Computed values

[PET-OMat-S (machine-learned potential)] CuCo2Nb (space group Fm-3m, #225), Au(Cu) center, 1 in 8: substitution energy = 0.23 eV
[r2SCAN+D3(BJ)-ATM+SOC] ZrSiC2 (space group P3m1), In substituting for Zr, 1 in 9: substitution energy = 3.02 eV